ZrHfGeN [R3m, rhombohedral], on the lattice of ZrHfSiN by GGA-PBEsol => mean nearest-neighbour distance 2.361 Å, average of the 6 shortest interatomic distances from the Ge site 2.813 Å
ordered Si0.5Ge0.5 [I-4m2, tetragonal], +3% uniaxial strain along [110], other dimensions held by GGA-PBEsol => mean nearest-neighbour distance 2.415 Å, distance from silicon to the closest atom in its first coordination shell 2.394 Å, d_max from Si to its first coordination shell 2.423 Å
FeNiB [Fmmm, orthorhombic], -3% biaxial strain in the (010) plane, other dimensions held by GGA-PBE => mean nearest-neighbour distance 2.093 Å, distance from nickel to the closest atom in its first coordination shell 2.120 Å, d_max from Ni to its first coordination shell 2.637 Å
Sn2InTaO6 [P4/mmm, tetragonal], on the lattice of Pb2InTaO6 by GGA-PBE => mean nearest-neighbour distance 2.172 Å, average of the 12 shortest interatomic distances from the Sn site 2.943 Å